{"formula": "gaseous AlH2Cl", "case": "name: chlorodihydridoaluminium", "xc": "ωB97M-V without VV10//ωB97X-D3(BJ)", "remark": "not checked against measurements", "mean static electronic polarizability [Å³]": 6.28}
{"formula": "a-InGaZnO4 (low density, 4.75 g/cc)", "case": "Ga atom (bonded to 4 O; 3.17 Å from the defect) at interstitial H (charge -1; as H on metal; nearest metals In at 1.9 Å, In at 1.9 Å, Ga at 3.2 Å, Ga at 3.2 Å and Zn at 3.3 Å)", "xc": "r²SCAN", "remark": "not checked against measurements; a learned potential made the glass; usually not the lowest form at this charge; includes a lasting rearrangement of the glass; without the cell's charged background, about 0.2 eV higher per unit of positive charge; with the core hole its sign may differ", "initial-state Ga 1s binding-energy shift (relative to its element's mean in the defect-free film) [eV]": -0.17, "initial-state Ga 1s binding-energy shift (relative to the same atom without the defect) [eV]": -0.07}
{"formula": "the reaction MoO2Cl2(g) + 5 SiH3Cl(g) → MoSi2(s) + SiCl2(g) + 2 SiO(g) + 5 H2(g) + 5 HCl(g)", "xc": "r2SCAN+rVV10//rev-vdW-DF2", "remark": "this method missed its lab check, putting depositions too far uphill", "electronic reaction energy [eV]": 6.02, "reaction free energy with each gas at 1 bar (200 °C) [eV]": 1.70, "reaction free energy with each gas at 1 bar (300 °C) [eV]": 0.88, "reaction free energy with each gas at 1 bar (400 °C) [eV]": 0.05}
{"formula": "OH-terminated amorphous Ta2O5 (4.7 OH nm⁻²)", "case": "reaction aniline → NHPh* + H* (by N-H scission), 1.27 nm² supercell", "xc": "ωB97M-V//r2SCAN+rVV10", "remark": "r2SCAN+rVV10 missed its lab check on barriers; one patch of a glass that a learned potential made; the slab has a lower form", "activation barrier (from the adsorbed state) [eV]": 1.52, "transition-state energy (relative to the separated reactants) [eV]": -0.07}
{"formula": "Mo-on-Mo(110) ALD (thermal, first reactant Mo((CH3)3CN)2Cl2, second reactant H2)", "case": "doses: 10 Pa for 2 s then 100 Pa for 10 s, with 5 s purges", "xc": "a mean-field microkinetic model on rev-vdW-DF2 (worse than guessing on published processes)", "remark": "this model missed its lab check; the model has no sink for the precursor's carbon, so any that stays limits growth; no growth of Mo, with solid MoC favoured; that may be false, as this functional puts deposition too far uphill; not yet steady", "net Mo growth per cycle (400 °C) [atoms/nm²]": 0.031}
{"formula": "monoclinic HfO2", "sg": "P21/c", "case": "interstitial Hf, net spin 0 μB at charge +4 and 1 μB at charge +3", "xc": "HSE", "remark": "an unsure charge correction; the host also self-traps holes; such values missed their lab check", "emission width at 0 K (hole capture at charge +3) [eV]": 0.49}
{"formula": "free-standing (-101) slab of monoclinic (P21/c) ZrO2 with 8 cation layers", "case": "bare 1×2 slab", "xc": "r2SCAN+rVV10", "remark": "not checked against measurements", "mean bond length in cation layer 1 (counted from the surface, mean of both faces) [Å]": 2.044, "mean bond length in cation layer 2 (counted from the surface, mean of both faces) [Å]": 2.140, "mean bond length in cation layer 3 (counted from the surface, mean of both faces) [Å]": 2.162, "mean bond length in cation layer 4 (counted from the surface, mean of both faces) [Å]": 2.141}
{"formula": "4H-SiC(0001) surface with each outermost Si atom capped by a single H", "case": "reaction Si-H* + aniline → Si-NHPh* + H2, supercell area 0.98 nm², p_gas = 10 Pa", "xc": "transition-state theory on optB88-vdW//r2SCAN+rVV10", "remark": "not checked against measurements; on the hexagonally stacked one of this polytype's two terraces", "log10 of the rate constant of desorption of the gaseous product in s⁻¹ (250 °C)": 12.0}
{"formula": "P42/nmc-phase ZrO2 whose cation sites are 6.25% Y and whose O sites are 1.56% vacant, the vacancies compensating the dopant", "case": "lattice-matched to the polar phase's (111) plane under -2% biaxial strain, own minimum-energy orientation, cation disorder from a single Zr30Y2O63 SQS", "xc": "r²SCAN", "remark": "not checked against measurements; the tetragonal cell is distorted, and is tetragonal only on average", "mean optical permittivity": 4.97}
{"formula": "an isolated pair of neutral Ca and Ir atoms", "case": "lowest electronic state found, relative to the separate atoms", "xc": "scalar-relativistic r2SCAN", "remark": "not checked against measurements; lacks spin-orbit coupling, which matters here", "interaction energy (1.6 Å apart) [eV]": 3.421, "interaction energy (1.8 Å apart) [eV]": -1.050, "interaction energy (2 Å apart) [eV]": -2.505}
{"formula": "(10-15)[1-210] symmetric tilt GB in hcp Re", "xc": "r²SCAN", "remark": "this method missed its lab check; may depend on the cell's size", "grain boundary energy [J/m²]": 1.62, "excess volume per area [Å]": 0.08}
{"formula": "CuAl2", "sg": "I4/mcm", "case": "Ru on Cu's site", "xc": "optB86b-vdW on r2SCAN geometries", "remark": "not checked against measurements", "solution energy (against bulk Ru and bulk Cu) [eV]": -0.79}
{"formula": "the aqueous cleavage of the Si-Si bond of SiHF2-SiH3 (a cluster model of silicon) by HF2⁻", "case": "3 further explicit waters, etchant at 1 mol/L, an alternative to the lowest path found, associative path", "xc": "ωB97M-V/C-PCM//B3LYP-D4", "remark": "this method missed its lab check", "Gibbs energy barrier at 25 °C (largest rise from the reactants or any minimum reached first) [kJ/mol]": 66.9}
{"formula": "clean W(110) surface", "case": "reaction HfCl4 → HfCl3* + Cl* at a full inhibitor layer of diethyl disulfide (bound by Et2S2 → 2 C2H5S*; 2.7 per nm²), less one molecule per cell,, 1.48 nm² supercell", "xc": "r2SCAN+rVV10", "remark": "the inhibitors move aside, over an unknown barrier", "Bader charge of the reacting W atom at the transition state [e]": 0.09, "Bader charge of the reacting Hf atom at the transition state [e]": 2.02, "Bader charge of the reacting Cl atom at the transition state [e]": -0.66}
{"formula": "La–Lu pair (neutral atoms, isolated)", "case": "spin treatment: unrestricted, state: lowest found", "xc": "scalar-relativistic Hartree-Fock", "remark": "unlike r2SCAN's", "net number of unpaired spins (0.45 Å apart)": 2, "net number of unpaired spins (0.6 Å apart)": 2, "net number of unpaired spins (0.7 Å apart)": 2, "net number of unpaired spins (0.8 Å apart)": 4, "net number of unpaired spins (1.2 Å apart)": 4, "net number of unpaired spins (2 Å apart)": 4}
{"formula": "In-Ga-Zn oxide (amorphous, 4:2:3 metal atomic ratio)", "case": "O atom (bonded to 1 In, 1 Ga and 1 Zn; 3.34 Å from the defect) at an O vacancy (charge 0; the missing O was bonded to 1 In, 1 Ga and 2 Zn; nearest metals Ga at 1.7 Å, Zn at 1.9 Å, Zn at 2.0 Å, In at 2.9 Å and Ga at 3.2 Å)", "xc": "r²SCAN", "remark": "not checked against measurements; a learned potential made the glass; with the core hole its sign may differ", "initial-state O 1s binding-energy shift (relative to its element's mean in the defect-free film) [eV]": -0.46, "initial-state O 1s binding-energy shift (relative to the same atom without the defect) [eV]": 0.05}
{"formula": "C15 Al2Ca", "sg": "Fd-3m", "xc": "r2SCAN + Boltzmann transport", "remark": "this method missed its lab check", "electron mean free path at 295 K, as ρλ over the phonon-limited resistivity [nm]": 11.8, "current-weighted electron mean free path at 295 K [nm]": 12.3}
{"formula": "gaseous MoH(CO)5⁺", "case": "singlet, cation of: pentacarbonylhydridomolybdenum", "xc": "ωB97X-D3(BJ)", "Mo-H distance [Å]": 1.658, "shortest Mo-C distance (center to ligand) [Å]": 1.964, "longest Mo-C distance (center to ligand) [Å]": 2.121, "smallest C-Mo-C angle [degrees]": 81, "largest C-Mo-C angle [degrees]": 174, "smallest C-Mo-H angle [degrees]": 57}
{"formula": "[Y(OH)(H2O)7]²⁺ dissolved in water", "case": "trigonal dodecahedral, S = 0", "xc": "B3LYP-D4/C-PCM with no outer waters", "O-H bond length of the most positive H [Å]": 0.971, "zero-point energy [kJ/mol]": 473.3, "coordination number of Y": 8}
{"formula": "V:ZrO2, monoclinic P21/c, with V on 12.5% and compensating vacancies on 3.12% of the cation sites", "case": "unstressed, disorder represented by a single Zr27V4O64 quasirandom cell", "xc": "DFT-LDA", "remark": "not checked against measurements", "energy relative to the polar Pca21 phase [meV per formula unit]": -43.3}
{"formula": "Rh", "sg": "Fm-3m", "case": "90° (edge) 1/2⟨110⟩ dislocation, dislocation with b = 1/2⟨110⟩ lying along ⟨112⟩ in the (111) slip plane, periodic dipole model, 24 Å between cores", "xc": "r2SCAN on PBEsol geometries", "remark": "not checked against measurements", "line energy (core and elastic parts) [eV/Å]": 1.516}
{"formula": "I⁺ + CN⁻ ion-pair channel of gas-phase ICN under electron impact", "case": "parent molecule: cyanogen iodide", "xc": "PBE0-D3(BJ)//ωB97X-D3(BJ)", "remark": "not checked against measurements", "thermochemical threshold energy at 0 K [eV]": 9.96}
{"formula": "AlN", "case": "C interstitial defect (C_i), lowest-energy configuration for each charge state", "xc": "HSE", "remark": "not checked against measurements", "change in formation energy at a hydrostatic volume change of -1.5% (charge +2, Fermi level at the valence band top) [meV]": 254, "change in formation energy at a hydrostatic volume change of +1.5% (charge +2, Fermi level at the valence band top) [meV]": -249, "change in formation energy at -2% biaxial strain in the (001) plane (charge +2, Fermi level at the valence band top) [meV]": 14, "change in formation energy at +2% biaxial strain in the (001) plane (charge +2, Fermi level at the valence band top) [meV]": -36, "change in formation energy at -1% strain under uniaxial stress along [100] in the most favourable orientation (charge +2, Fermi level at the valence band top) [meV]": -7, "change in formation energy at +1% strain under uniaxial stress along [100] in the most favourable orientation (charge +2, Fermi level at the valence band top) [meV]": -1}
{"formula": "Ir(CF3C(O)CC(CF3)O)(CO)2 adsorbed on Ir(111)", "xc": "rev-vdW-DF2", "remark": "this method missed its lab check", "formation energy (against Ir(s), CH4(g), H2O(g), HF(g) and H2(g)) [eV]": 11.72}
{"formula": "beta-Ga2O3", "sg": "C2/m", "case": "N interstitial defect (N_i), q = -1, 3-fold coordinated O site, host O–Ga bond lengths 1.84–1.94 Å", "xc": "r²SCAN", "Bader charge of O (one atom 2.9 Å from the defect's centre) [e]": -1.31, "Bader charge of Ga (one atom 3.1 Å from the defect's centre) [e]": 1.99, "Bader charge of O (one atom 3.2 Å from the defect's centre) [e]": -1.31, "Bader charge of O (mean over 2 atoms 3.5 Å from the defect's centre) [e]": -1.30}
{"formula": "Sc2MgGa2", "sg": "P4/mbm", "case": "r2SCAN-relaxed structure", "xc": "GGA-PBEsol", "ballistic conductance per area (across the (001) plane) [×10¹⁵ S/m²]": 0.538, "ballistic conductance per area (across the (100) plane) [×10¹⁵ S/m²]": 0.389, "ballistic conductance per area (across the (110) plane) [×10¹⁵ S/m²]": 0.380, "ballistic conductance per area (across the (101) plane) [×10¹⁵ S/m²]": 0.530, "ballistic conductance per area (across the (111) plane) [×10¹⁵ S/m²]": 0.513}
{"formula": "Mo3Si", "sg": "Pm-3n", "case": "(110)-oriented surface, outer planes as cut: Mo2/Mo2/Mo2/Si2 at depths of 0.0/0.9/1.7/2.6 Å", "xc": "r2SCAN+rVV10//rev-vdW-DF2", "remark": "not checked against measurements", "work function [eV]": 4.2}
{"formula": "dissociation of adsorbed SiH2I into SiHI* and H* on Si-terminated CoSi2(111)", "xc": "harmonic transition-state theory on optB88-vdW//rev-vdW-DF2", "remark": "the same calculation in rev-vdW-DF2 missed its lab check on barriers", "log10 of the forward rate constant in s⁻¹ (200 °C)": 10.1, "log10 of the forward rate constant in s⁻¹ (300 °C)": 10.6, "log10 of the forward rate constant in s⁻¹ (400 °C)": 10.9, "log10 of the backward rate constant in s⁻¹ (300 °C, per site at unit coverages)": 8.5}
{"formula": "the gas-phase ion-pair formation e⁻ + TaMe2 → TaMe⁺ + CH3⁻ + e⁻", "xc": "B2GP-PLYP-D3(BJ)//ωB97X-D3(BJ)", "remark": "not checked against measurements; spin-contaminated", "thermochemical threshold energy at 0 K [eV]": 9.94}
{"formula": "wurtzite ZnO with 4.17% uncompensated vacancies on the oxygen sublattice", "case": "relaxed lattice, Zn48O46 simulation cell, single ferroelectric domain", "xc": "GGA-PBEsol", "remark": "not checked against measurements; may be wrong, to judge by measurements", "piezoelectric constant d33 [pm/V]": 11.0, "piezoelectric constant d31 [pm/V]": -5.2, "piezoelectric constant d15 [pm/V]": -11.3, "piezoelectric constant d33,f of a clamped film (along c) [pm/V]": 5.92}
{"formula": "α-cristobalite SiO2(101) slab terminated by 2.4 Me3SiO and 2.4 OH groups per nm² of surface", "case": "Al atom (bonded to 3 C, and to O of the surface) of intact adsorbed AlMe3, adsorbed at a surface density of 0.61 × 10¹⁴ per cm²", "xc": "r2SCAN ΔSCF on r2SCAN+rVV10 geometries", "remark": "not checked against measurements; one of several forms of this termination", "core-level Al 2p3/2 binding-energy shift (relative to Al bonded to 3 C in gaseous AlMe3) [eV]": -2.10, "initial-state part of the Al 2p3/2 shift (relative to Al bonded to 3 C in gaseous AlMe3) [eV]": -1.04, "final-state (screening) part of the Al 2p3/2 shift (relative to Al bonded to 3 C in gaseous AlMe3) [eV]": -1.06}
{"formula": "w-GaN:Gd with Gd at 8.33% of cation sites", "case": "(0001) film, εxx = εyy = -1%, single SQS cell (Ga44Gd4N48), single ferroelectric domain", "xc": "DFT-LDA", "remark": "not checked against measurements", "piezoelectric constant e33 [C/m²]": 0.92, "piezoelectric constant e31 [C/m²]": -0.59, "piezoelectric constant e15 [C/m²]": -0.39, "piezoelectric constant e31,f of a clamped film [C/m²]": -0.90}